First-principles data

As₃BIn₄P₂ (space group R3m) by SCAN+rVV10 -> DOS near EF (about ±0.2 eV) 0.033 states/eV per atom
InPt₆Sb (space group P4/mmm) by HSE12s -> DOS near EF (about ±0.2 eV) 0.279 states/eV per atom
Pt2Cu3Au3 (space group P2/m), P2/m order with 67% unlike pairs by TM -> DOS near EF (about ±0.2 eV) 0.351 states/eV per atom
Pu (space group Fddd) by HSE06 hybrid DFT -> DOS near EF (about ±0.2 eV) 0.828 states/eV per atom, mean Fermi speed 3.377 10⁵ m/s
Te3Se4 (space group C2/m), at 1.5 GPa by vdW-DF3-opt2 -> DOS near EF (about ±0.2 eV) 0.191 states/eV per atom
CrLi₂NaO₄ (space group I4̄2m), P = 7.5 GPa by DFT (PBEsol) -> DOS near EF (about ±0.2 eV) 0.486 states/eV per atom, spin polarization near the Fermi level 100 %, maximum local spin moment 0.904 μB
MgN₅Ti₄ (space group Immm) by HISS -> DOS near EF (about ±0.2 eV) 0.225 states/eV per atom
Nb₃RuZr (space group R3m) by HSE06 hybrid DFT -> DOS near EF (about ±0.2 eV) 0.760 states/eV per atom
MgNb2Pt4Zn (space group R-3m) by r2SCAN+SOC -> DOS near EF (about ±0.2 eV) 0.646 states/eV per atom
CuNiO2 (space group I4122) by HISS -> DOS near EF (about ±0.2 eV) 0.376 states/eV per atom
CaAg2PbSSe3 (space group P1) by r2SCAN-L -> DOS near EF (about ±0.2 eV) 0.485 states/eV per atom
Al₃Co₂ (space group I4/mmm) by DFT (PBEsol) -> DOS near EF (about ±0.2 eV) 0.450 states/eV per atom, spin polarization near the Fermi level 2.93 %, maximum local spin moment 0.547 μB
CaNiSi2 (space group P63/mmc), -1% uniaxial strain along [0001] by rev-vdW-DF2 -> DOS near EF (about ±0.2 eV) 0.313 states/eV per atom
Nb₈Ru (space group I4/mmm) by DFT-LDA -> DOS near EF (about ±0.2 eV) 0.964 states/eV per atom
GeSn (space group C2/m) by revTPSS -> DOS near EF (about ±0.2 eV) 0.445 states/eV per atom
AlCa₅In₄ (space group P4/mmm), in the unit cell of Ca₅Mg₄Al by DFT-LDA -> DOS near EF (about ±0.2 eV) 0.493 states/eV per atom
Cd₆FNSi₂ (space group Fm3̄m) by r2SCAN meta-GGA -> DOS near EF (about ±0.2 eV) 0.329 states/eV per atom
FeInSi₂ (space group Cmcm) by r2SCAN-L -> DOS near EF (about ±0.2 eV) 0.425 states/eV per atom
Ag₅Ca₄Sr (space group P4/mmm), +0.5% biaxial strain parallel to (001) by HISS -> DOS near EF (about ±0.2 eV) 0.586 states/eV per atom
CoMgMn₂ (space group F4̄3m) by optB88-vdW (remark: not the ground state) -> DOS near EF (about ±0.2 eV) 0.991 states/eV per atom, mean Fermi speed 1.857 10⁵ m/s, spin polarization near the Fermi level -33.73 %, maximum local spin moment 3.390 μB
Ti2Nb2C3 (space group R-3m) by OFR2 -> DOS near EF (about ±0.2 eV) 0.470 states/eV per atom
AlGe₂Ni₃ (space group P4/mmm), P = 2.5 GPa by r2SCAN meta-GGA -> DOS near EF (about ±0.2 eV) 0.355 states/eV per atom
GeSbTa₆ (space group Pm3̄) by r2SCAN meta-GGA -> DOS near EF (about ±0.2 eV) 0.842 states/eV per atom
CuFeRh (space group P4/nmm) by DFT-LDA -> DOS near EF (about ±0.2 eV) 1.135 states/eV per atom, spin polarization near the Fermi level -6.08 %, maximum local spin moment 2.164 μB, magnetocrystalline anisotropy energy (positive for an easy axis) 0.054 meV atom⁻¹, magnetocrystalline anisotropy energy density (positive for an easy axis) 0.713 MJ/m³, μ_orb of the most magnetic element 0.082 μB
C15 Al₂Y by DFT (PBEsol) -> DOS near EF (about ±0.2 eV) 0.640 states/eV per atom
Y2Cu2Se (space group P-6m2) by HSE06 hybrid DFT -> DOS near EF (about ±0.2 eV) 0.406 states/eV per atom
Hf5AlRh4 (space group P4/mmm), at 1.5 GPa by DFT (PBEsol) -> DOS near EF (about ±0.2 eV) 0.787 states/eV per atom
AlZn₂ (space group Immm) by OFR2 -> DOS near EF (about ±0.2 eV) 0.314 states/eV per atom
Co₃Pt₂ (space group P3̄m1), -0.75% biaxial strain parallel to (0001) by PBEsol+SOC -> DOS near EF (about ±0.2 eV) 0.943 states/eV per atom, maximum local spin moment 1.805 μB, maximum magnitude of the site-projected orbital moment 0.096 μB
Ag₃AuBa₂Ge₄ (space group P4̄m2), P = 3 GPa by DFT (PBEsol) -> DOS near EF (about ±0.2 eV) 0.467 states/eV per atom
In₃Rh₄Sc (space group R3̄m) by DFT-LDA -> DOS near EF (about ±0.2 eV) 0.502 states/eV per atom
Ni5GaP (space group P4/mmm), -0.8% biaxial strain in the (100) plane by HSE12 -> DOS near EF (about ±0.2 eV) 0.084 states/eV per atom, strain energy 1.450 meV atom⁻¹, average in-plane stress (σxx + σyy)/2 (tensile > 0) -2.640 GPa